Simulation summary

Crystal & Symmetry & System & Functional & E_vac − E_VBM [eV] \\
\hline
Cs₂Tl₃Cl₅ (100) & C2/m, monoclinic & 20.0 Å thick film & HSE06 & 5.8 \\
Rb₂AgRhCl₆ (110) & Fm-3m, cubic & 10.5 Å thick film & HSE06 & 7.0 \\
K2CdSbH & P21/m & (010) surface, 4.8 Å film & HSE06 & 3.3 \\
PbZrF6 & - & (110) film, about 9 Å thick, with Cl for the outermost F & LDA & 7.6 \\
beta-PtO2 & Pnnm & (110) surface, 6.4 Å film & HSE12 & 7.9 \\
ZnInAsTe & R3m & (11-20) surface, 10.7 Å film & HSEsol+SOC & 5.4 \\
Sr₂PbSnO₆ (010) & P2₁/c, monoclinic & 5.9 Å thick film & r2SCAN & 5.5 \\
Sr₂CdSb₂ (100) & Cmc2₁, orthorhombic & 9.5 Å thick film & LDA & 4.1 \\
SiP & R-3m, rhombohedral & 2D slab, 3L & HISS & 5.9 \\
Y₂MnAsO₈ (100) & I-4m2, tetragonal & 7.1 Å thick film & r2SCAN & 6.5 \\
Ca₂MnI₆ & - & Co substitutional on Mn (CoMn) in a sheet, sublattice concentration 1/4 & r2SCAN & 6.5 \\
orthorhombic antiperovskite Ba₃GeO (001) & - & 3.7 Å thick film & HISS & 2.2 \\